DFT results

DFT-LDA predicts that rhombohedral Ag2Zn3Al3 [R32, no. 155] has a calculated band gap of 0.0 eV.
DFT (PBEsol) gives triclinic Hg2InAlI4 [P1, no. 1] (under biaxial strain of +1.5% in the (001) plane) a lowest optical phonon at the zone centre (negative if imaginary) of 10.85 cm⁻¹.
rSCAN predicts that trigonal SrAg2Te2 [P-3m1, no. 164] has a volume of 29 Å³/atom.
hybrid DFT (HSE06) predicts that monoclinic Fr2Cs3NaH6 [Cm, no. 8] (remark: without LO-TO splitting) has a highest zone-center phonon frequency of 757 cm-1.
AM05 gives double perovskite Cs2AgSbBr6 [Fm-3m, no. 225] (remark: doubtful: it includes the strain energy of another functional's geometry) a formation energy of -1.1 eV/atom.
r2SCAN+rVV10 predicts that cubic Ca2ZrFeO6 [Fm-3m, no. 225] (remark: doubtful: the run may have ended in a false, metastable or unconverged electronic or spin state) has a net magnetic moment of 0.2 μB/atom.
AM05 gives Ti4AlAsN2 [P-6m2] a density of states within about 0.2 eV of the Fermi level of 0.467 states/eV per atom.
optB88-vdW predicts that monoclinic PoTeSe4 [P2/m, no. 10] (+5.4% [100]/[010] shear strain) has a calculated band gap of 0.0 eV.
DFT (PBEsol) predicts that rhombohedral Cd2GaBiO6 [R3, no. 146] (lattice fixed to that of Cd2AlBiO6) (remark: without LO-TO splitting) has a highest zone-center phonon frequency of 657 cm-1.
LAK predicts that hexagonal Al2C [P6_3/mmc, no. 194] (remark: doubtful: it includes the strain energy of another functional's geometry) has a formation energy of 0.0 eV/atom.
DFT (PBEsol) gives monoclinic CaYLiS3 [C2/m, no. 12] an elastic Debye temperature of 414.7 K.
DFT-LDA predicts that trigonal In6As5N [P31m, no. 157] (under biaxial strain of +1% in the (10-10) plane) has a calculated band gap of 0.0 eV.
DFT (PBEsol) predicts that rhombohedral SrPdH6 [R-3m, no. 166] has a static dielectric constant of 14.
vdW-DF3-opt1 gives tetragonal Y2ScInN4 [P4/mmm, no. 123] (under biaxial strain of -1.5% in the (001) plane) a volume of 13 Å³/atom.
DFT (r2SCAN) gives orthorhombic W3Zn2CdGa6 [Fmmm, no. 69] a volume of 15 Å³/atom.
DFT (PBEsol) gives monoclinic Na2Pt2P2S7O [Cm, no. 8] (remark: doubtful) a mean electron effective mass of 0.45 m_e.